{"formula": "La4YLuO9", "sg": "Cm", "case": "neutral La vacancy (site 3 of 4), 30-atom cell", "xc": "HSE06 hybrid DFT", "calculated maximum bandgap in the neighbourhood of the Fermi energy [eV]": 2.587, "calculated gap between the highest occupied and lowest unoccupied levels [eV]": 2.262, "total magnetic moment per cell [Bohr magnetons]": 3, "maximum local spin moment [Bohr magnetons]": 0.717}
{"formula": "ZrTiFe2", "sg": "P4/mmm", "case": "neutral Ti vacancy, 32-atom cell, from the pure elements", "xc": "r²SCAN+SOC", "remark": "doubtful: it includes the strain energy of another functional's geometry", "formation energy [eV]": 4.44}
{"formula": "MgAu₇Al₂", "sg": "#139", "xc": "DFT (PBEsol)", "volume per atom [A^3/atom]": 17.6}
{"formula": "Y₃CBi", "sg": "#194", "xc": "r²SCAN+SOC", "E_f [eV atom⁻¹]": -0.67}
{"formula": "YZrBi", "sg": "#139", "case": "Sn incorporated on the Bi sublattice (Sn_Bi), substituted fraction x = 1/10", "xc": "r2SCAN meta-GGA", "energy of substitution [eV]": 0.00}
{"formula": "K₂NaCrH₆", "sg": "#225", "xc": "r2SCAN meta-GGA", "average electron effective mass [mₑ]": 0.73}
{"formula": "SrAg₂Te₂", "sg": "#164", "xc": "r2SCAN meta-GGA", "volume per atom [A^3/atom]": 29.5}
{"formula": "Ir₄In₃Sn₃", "sg": "#10", "xc": "DFT (PBEsol)", "volume per atom [A^3/atom]": 19.3}